RuTiZrPb<sub>3</sub>O<sub>9</sub> (No. 38), +2.4% biaxial strain in the (100) plane, other dimensions held by hybrid DFT (HSE06) → mean density of states in a window of roughly ±0.4 eV centred on E<sub>F</sub> 0.061 states/eV per atom, spin polarization P close to the Fermi level -99.98 %, max. atomic spin moment m<sub>s</sub> 1.241 μ_B, strain energy 12.32 meV atom⁻¹, mean biaxial stress (tension positive) 5.661 GPa
ordered In<sub>0.8</sub>Ga<sub>0.2</sub>Sb (No. 82) by PET-OMat-S (machine-learned potential) → lowest q = 0 optical phonon frequency ν<sub>opt</sub> (minus sign if imaginary) 45.19 1/cm
Ga<sub>4</sub>Co<sub>5</sub>Mn (No. 123) by DFT (PBEsol) → mean density of states in a window of roughly ±0.2 eV centred on E<sub>F</sub> 0.592 states/eV per atom, spin polarization P close to the Fermi level 43.31 %, G<sub>VRH</sub> 85.62 GPa, Hill-averaged Young's modulus 224.9 GPa, elastic modulus C<sub>11</sub> 263.0 GPa, elastic modulus C<sub>12</sub> 162.0 GPa
Mg4Pt3In (P4/mmm) by DFT-LDA → mean density of states in a window of roughly ±0.2 eV centred on E<sub>F</sub> 0.318 states/eV per atom
Ni<sub>3</sub>Cr (No. 194) by MEAM (force field) (remark: not the ground state; without LO-TO splitting) → highest phonon wavenumber at q = 0 (without LO–TO splitting) 278 1/cm
AuSrAs (No. 187), +2.4% biaxial strain in the (0001) plane by DFT-LDA → mean density of states in a window of roughly ±0.2 eV centred on E<sub>F</sub> 0.211 states/eV per atom, mean Fermi speed 3.775 10⁵ m/s, strain energy 16.78 meV atom⁻¹, mean biaxial stress (tension positive) 4.586 GPa
GaScLi<sub>2</sub>Se<sub>2</sub>Te<sub>2</sub> (No. 1) by PET-OMAD-S (machine-learned potential) → lowest q = 0 optical phonon frequency ν<sub>opt</sub> (minus sign if imaginary) 34.41 1/cm
CuNi<sub>2</sub>Co<sub>7</sub> (No. 156) by DFT (r2SCAN) → a 2.473 Å, cell parameter along the c axis 20.29 Å, mass density 9.174 g/cm3, mean distance to the closest neighbouring atom 2.446 Å, shortest Ni nearest-neighbour distance 2.469 Å, maximum distance from Ni to its first-shell neighbors 2.488 Å
HgZnMg<sub>2</sub>Se<sub>4</sub> (No. 8), +2% uniaxial strain along [100] by DFT (PBEsol) → calculated E<sub>gap</sub> 0.91 eV
VNiCo<sub>4</sub>S<sub>8</sub> (No. 160), +3% biaxial strain in the (0001) plane, other dimensions held by r²SCAN+rVV10 → total magnetic moment per atom 0.21 μB per atom
Ga<sub>3</sub>Rh<sub>4</sub>Sc (No. 47) by BLYP → calculated E<sub>gap</sub> 0.00 eV
Y<sub>4</sub>SiGeTe<sub>2</sub> (No. 74), Imma order with 46% unlike pairs by optB88-vdW (remark: doubtful: it includes the strain energy of another functional's geometry) → configurational energy (P2/m ordering taken as zero) 2.400 meV atom⁻¹